r2SCAN+U shifted to the HSE06 gap predicts that SrNiF6 (R-3m) has a refractive index at 589 nm (E ⊥ c) of 1.77 and a n (E ∥ c, λ = 589 nm) of 1.85.
r2SCAN+rVV10 shifted to the HSE06 gap gives C12H12Cu2O4S4 (P21/c) a 589 nm refractive index for polarization 14° off the c-axis of 1.82, a refractive index at 589 nm in a direction 36° from the a axis of 1.96 and a refractive index at 589 nm for light polarized along b of 1.97.
r2SCAN+rVV10 shifted to the HSE06 gap predicts that CsBeAs (C2/m) has a 589 nm refractive index for polarization 30° off the c-axis of 2.30, a refractive index at 589 nm in a direction 46° from the a axis of 2.79 and a refractive index at 589 nm for light polarized along b of 2.98.
r2SCAN+rVV10 shifted to the HSE06 gap predicts that Ag2MnGeTe4 (I-42m) has a refractive index at 589 nm (E ⊥ c) of 2.95 and a n (E ∥ c, λ = 589 nm) of 3.11.
r2SCAN+rVV10 shifted to the HSE06 gap predicts that C22H26N4O2S2 (P-1) has a refractive index at 589 nm in a direction 37° from the a axis of 1.62, a 589 nm refractive index for polarization 29° off the c-axis of 1.94 and a real part of the refractive index at 589 nm with the electric field 27° off the b axis of 1.97.
r2SCAN+U shifted to the HSE06 gap gives Ba2CoRuO6 (barium cobalt ruthenium oxide) (C2/m) a refractive index at 589 nm for light polarized along b of 2.47, a 589 nm refractive index for polarization 23° off the c-axis of 2.57 and a refractive index at 589 nm in a direction 44° from the a axis of 3.26.
r2SCAN+rVV10 shifted to the HSE06 gap predicts that Ga2(SO4)(TeO3)(OH)2 (P21/m) has a 589 nm refractive index for polarization 20° off the c-axis of 1.75, a refractive index at 589 nm in a direction 16° from the a axis of 1.84 and a refractive index at 589 nm for light polarized along b of 1.84.
r2SCAN+U shifted to the HSE06 gap predicts that Tb5V2O12 (P-1) has a refractive index at 589 nm in a direction 20° from the a axis of 1.03, a 589 nm refractive index for polarization 20° off the c-axis of 2.16 and a refractive index for 589 nm light polarised perpendicular to (010) of 2.38.
r2SCAN+rVV10 shifted to the HSE06 gap predicts that K2Y2ZrSe6 (potassium yttrium zirconium selenide) (C2/m) has an index of refraction at 589 nm for light polarized perpendicular to the ab-plane of 2.40, a refractive index na at 589 nm of 2.73 and a refractive index at 589 nm for light polarized along b of 2.75.
r2SCAN+rVV10 shifted to the HSE06 gap gives MoSeS (P-6m2) a refractive index at 589 nm (E ⊥ c) of 5.15 and a n (E ∥ c, λ = 589 nm) of 3.38.
r2SCAN+rVV10 shifted to the HSE06 gap gives BiMgInCl6 (bismuth magnesium indium chloride) (P-31c) a refractive index at 589 nm (E ⊥ c) of 2.05 and a n (E ∥ c, λ = 589 nm) of 2.03.
r2SCAN shifted to the HSE06 gap predicts that Cs2LiCu3F12 (cesium lithium copper fluoride) (R-3m) has a refractive index at 589 nm (E ⊥ c) of 1.89 and a n (E ∥ c, λ = 589 nm) of 1.77.
r2SCAN+rVV10 shifted to the HSE06 gap gives C14H11NO3 (P21) a 589 nm refractive index for polarization 19° off the c-axis of 1.75, a refractive index at 589 nm for light polarized along b of 1.80 and a refractive index at 589 nm in a direction 23° from the a axis of 1.87.
r2SCAN shifted to the HSE06 gap predicts that Zr2ON2 (P1) has a 589 nm refractive index for polarization 24° off the c-axis of 2.69, a refractive index at 589 nm in a direction 6° from the a axis of 2.70 and a real part of the refractive index at 589 nm with the electric field 42° off the b axis of 2.70.
r2SCAN+U+rVV10 shifted to the HSE06 gap gives InCrSbF6 (P1) a refractive index at 589 nm in a direction 44° from the a axis of 1.81, a real part of the refractive index at 589 nm with the electric field 46° off the b axis of 1.84 and a 589 nm refractive index for polarization 34° off the c-axis of 1.94.
r2SCAN shifted to the HSE06 gap predicts that Na3RhTi2S6 (sodium rhodium titanium sulfide) (C2/m) has a refractive index at 589 nm for light polarized along b of 0.88, a n (E ∥ c, λ = 589 nm) of 2.01 and a refractive index at 589 nm normal to the bc plane of 2.49.
r2SCAN+rVV10 shifted to the HSE06 gap gives Li2YInBr6 (lithium yttrium indium bromide) (R3) a refractive index at 589 nm (E ⊥ c) of 2.05 and a n (E ∥ c, λ = 589 nm) of 2.03.
r2SCAN+rVV10 shifted to the HSE06 gap predicts that C4H8F4O2Te (C2/c) has a refractive index at 589 nm for light polarized along b of 1.61, a 589 nm refractive index for polarization 3° off the c-axis of 1.63 and a refractive index at 589 nm for light polarized almost perpendicular to the bc plane of 1.68.
r2SCAN+rVV10 shifted to the HSE06 gap gives KCmTe4 (P4/nbm) a refractive index at 589 nm (E ⊥ c) of 4.37 and a n (E ∥ c, λ = 589 nm) of 2.55.
r2SCAN+rVV10 shifted to the HSE06 gap gives LiSnBr3 (lithium tin bromide) (Cmc21) a refractive index na at 589 nm of 2.19, a refractive index at 589 nm for light polarized along b of 2.15 and a n (E ∥ c, λ = 589 nm) of 2.11.
r2SCAN shifted to the HSE06 gap predicts that Sr3Sn2 (P43212) has a refractive index at 589 nm (E ⊥ c) of 3.38 and a n (E ∥ c, λ = 589 nm) of 2.88.
r2SCAN shifted to the HSE06 gap gives Sr2MgSnS5 (strontium magnesium tin sulfide) (Cmc21) a refractive index na at 589 nm of 2.48, a refractive index at 589 nm for light polarized along b of 2.37 and a n (E ∥ c, λ = 589 nm) of 2.52.
r2SCAN+U shifted to the HSE06 gap predicts that Fe4OF6 (C2/c) has a 589 nm refractive index for polarization 40° off the c-axis of 1.67, a refractive index at 589 nm for light polarized along b of 1.67 and a refractive index at 589 nm in a direction 42° from the a axis of 1.69.
r2SCAN+rVV10 shifted to the HSE06 gap predicts that C12H20N6O8S2Zn (C2/m) has a refractive index at 589 nm for light polarized along b of 1.53, an index of refraction at 589 nm almost perpendicular to the ab-plane of 1.74 and a refractive index at 589 nm in a direction 7° from the a axis of 2.29.